Compound  Symmetry  System  Theory  Result
Zn2SnGeN4  I-4  neutral N vacancy, N-rich  r2SCAN  energy of formation with atoms fixed at their unrelaxed positions 2.02 eV
skippenite (Bi$_{2}$TeSe$_{2}$)  -  Vac$_\text{Se}^{0}$, Se-rich  r²SCAN+rVV10  energy of formation with atoms fixed at their unrelaxed positions 1.99 eV; net moment change 0.0 Bohr magnetons